Simulation summary

According to r²SCAN, the (10-10) facet of LaPtPdIn in P63mc, hexagonal (12.0-Å-thick slab) has a density of states within about 0.2 eV of the Fermi energy of 0.569 states/eV per atom. At the GGA-PBEsol level, CaLa3Pt2 in Pmc21, orthorhombic shows a θD from elastic constants of 153.2 K. At the MACE-MPA-0 (machine-learned potential) level, a neutral gallium vacancy in CuGa4AlO8 in F-43m, cubic (pure-element reservoirs, 28-atom supercell) shows an E_f of 3.80 eV. According to HSE, the (10-10) surface of La3CrAl3Ge2 in P-62m (6.2 Å film) has a density of states within about 0.2 eV of the Fermi energy of 0.302 states/eV per atom, an electron spin polarization in an energy window around EF of -8.64 % and a largest local magnetic moment (spin contribution) of 3.995 μB. At the r2SCAN+rVV10+SOC level, Bi substituting for Si (site 4 of 4) in CoPd3Si4 in Pm (1 in 16) shows a density of states within about 0.4 eV of the Fermi energy of 0.278 states/eV per atom. According to GGA-PBEsol, the (11-20) facet of GdCd2 in P6/mmm, hexagonal (7.4-Å-thick slab) has a density of states within about 0.2 eV of the Fermi energy of 1.353 states/eV per atom, an electron spin polarization in an energy window around EF of -21.18 % and a largest local magnetic moment (spin contribution) of 7.201 μB. At the r2SCAN+SOC level, the (110) facet of TlPS3 in Immm, orthorhombic (20.5-Å-thick slab) shows an electron affinity of 3.75 eV. According to GGA-PBEsol, neutral interstitial bismuth in CsMnBiCl6 in P312, trigonal (27-atom simulation cell) has a M_tot per cell of 14 μB and a largest local magnetic moment (spin contribution) of 4.410 μB. At the PET-OMat-S (machine-learned potential) level, Zr6B2CS3 in C2/m shows a heat of formation of -1.25 eV atom⁻¹. At the r²SCAN level, a neutral ytterbium antisite on the indium site in Yb2Pd2In in P4/mbm, tetragonal (40-atom simulation cell) (remark: doubtful: the average over energy may be far from the value at the Fermi level itself, and can even change the other way) shows a density of states within about 0.4 eV of the Fermi energy of 5.384 states/eV per atom. At the r2SCAN+rVV10 level, Fe substituting for Pt in MgPt2In in P4/mmm (1 in 16) shows a density of states within about 0.4 eV of the Fermi energy of 0.299 states/eV per atom, an electron spin polarization in an energy window around EF of -3.07 %, a M_tot per cell of 2.079 μB and a largest local magnetic moment (spin contribution) of 2.709 μB. At the HSE level, W substituting for Co in VCo3 in Pm-3m (1 in 24) shows a density of states within about 0.4 eV of the Fermi energy of 0.390 states/eV per atom. According to HISS, cobalt substituting for silicon (site 3 of 3) in ordered Si0.5Ge0.125Sn0.375 in Pmm2, orthorhombic (1/16 substitution) has a density of states within about 0.4 eV of the Fermi energy of 0.116 states/eV per atom. According to HSE, a (0001) surface slab of MgFe6Ge4 (~13 Å thick, indexed on the ordered crystal's axes) has a calculated band gap Eg of 0.00 eV. At the r2SCAN+rVV10 level, Mo2Sn2SeS7 in Pm, monoclinic shows a crystallographic density Dx of 4.808 g/cc, a nearest-neighbor distance averaged over all atoms of 2.461 Å, an a-axis lattice constant of 6.228 Å, a b-axis lattice constant of 3.392 Å, a unit-cell edge length c of 11.98 Å and a cell angle beta (conventional cell) of 90.03 degrees. At the r²SCAN level, the (110) facet of TiIrCoAl in P4mm, tetragonal (8.5-Å-thick slab) shows a surface energy σ of 1.77 J/m². At the GGA-PBEsol level, TiCo7Ni in Imm2, orthorhombic shows a net spin moment of 1.05 μB/atom. At the GFN1-xTB (tight binding) level, a neutral sulfur vacancy in dititanium trisulfide (Ti2S3) in P-31c, trigonal (40-atom simulation cell) shows a density of states within about 0.4 eV of the Fermi energy of 2.493 states/eV per atom. At the r²SCAN level, tin substituting for aluminum in CuZn2AlTe4 in I-42m, tetragonal (1/5 substitution) shows a calculated electronic gap between occupied and empty levels of 0.166 eV. According to BLYP, CuAlSeTe in Cc, monoclinic has a harmonic mean of the directional hole effective masses of 0.302 m₀. At the GGA-PBEsol level, CsLu2Br7 in Cmmm, orthorhombic shows a θD from elastic constants of 178.2 K. According to r²SCAN, palladium substituting for platinum in MgIrPtZn in F-43m, cubic (1/8 substitution) has an a-axis lattice constant of 6.112 Å, a mean distance between the dopant and its 8 nearest neighbours of 2.641 Å and a relative variation of the volume per atom of -0.006 %. According to GGA-PBEsol, RaI4 in P-1, triclinic has a harmonic mean of the directional hole effective masses of 0.991 m₀. At the r²SCAN level, KLaYMnO5 in Imm2, orthorhombic shows a mean atomic volume of 14.4 Å³ per atom.